First-principles data

With MACE-MPA-0 (machine-learned potential), we obtain for CuIrMg2N2 (Pmmm, #47) a minimum optical phonon frequency ω_min at the Γ point (imaginary modes negative) of -51.22 1/cm.
Calculations on I6PbTlY (P312, #149) with r2SCAN yield a minimum optical phonon frequency ω_min at the Γ point (imaginary modes negative) of 11.08 1/cm, an orientationally averaged electronic relative permittivity εr,∞ of 4.469, a long-wavelength refractive index n∞ averaged over polarisation directions of 2.114 and a birefringence (ne − no) of -0.107.
Calculations on Ir2Mg3 (P-3m1) with HSE06 yield a minimum optical phonon frequency ω_min at the Γ point (imaginary modes negative) of 92.56 1/cm.
Calculations on Au2Ge2Y (I4/mmm, #139) (at 3 GPa) with PET-OMat-S (machine-learned potential) yield a minimum optical phonon frequency ω_min at the Γ point (imaginary modes negative) of 21.23 1/cm.